Simulation summary

Within RPBE//rev-vdW-DF2, Ru(C2H5)Cp(CO)2 adsorbed on Ru(10-15) precovered with 5.9 O per nm² (cell cross-section 1.69 nm^2) (remark: the same calculation in rev-vdW-DF2 missed its lab check on clean surfaces; the layer rearranges into a higher form than its reference, and a lower one may exist; the search may have missed a lower arrangement of the layer) is found to have a chemisorption or physisorption energy (negative if bound) of 0.27 eV and a weakening of adsorption relative to the clean surface (positive if weaker) of 0.96 eV.